First-principles data

Crystal, Space group, System, Functional, Remark, Work function Φ [eV]
TaTe4, P4/mcc, "(100) surface, 6.6 Å film", GGA-PBE, -, 4.77
Zr2TiN3, P-3m1, "(10-10) facet, 8.2 Å film", GGA-PBEsol, -, 3.68
NbW3, Cmmm, "(010) surface, 9.0 Å film", GGA-PBEsol, -, 4.76
PtNiSi2, Pmn2_1, "(100) facet, 5.2 Å film", GGA-PBEsol, -, 4.77
CoFe, P-6m2, "(11-20) facet, 8.6 Å film", GGA-PBEsol, doubtful, 4.60
VTiGe2, Immm, "(100) facet, 3.6 Å film", GGA-PBE, -, 3.68
TiPdSi2, P21/m, "(010) surface, 5.3 Å film", GGA-PBEsol, -, 4.53
TaNbP2, Imm2, "(100) surface, 5.0 Å film", GGA-PBEsol, -, 4.42